DFT results

SCAN gives Au3NbSe3Te [R3m] a direction-averaged hole mass mh (harmonic mean) of 0.363 m_e.
r2SCAN+D3(BJ) gives CsRbLi2Br4 [Imm2] (+2.4% shear strain between [100] and [010]) (remark: doubtful) a direction-averaged hole mass mh (harmonic mean) of 1.320 m_e.